{"formula": "hexagonal YAl₃", "sg": "#194", "case": "yttrium atoms randomly occupying aluminum lattice sites, 6.2 per 100 lattice sites, or 8% of the Al sites", "xc": "PBEsol", "typical nearest-neighbor distance d(Y–Y) [angstrom]": 3.22, "typical d_NN(Y→Al) [angstrom]": 2.99, "typical nearest-neighbor distance d(Al–Al) [angstrom]": 2.76}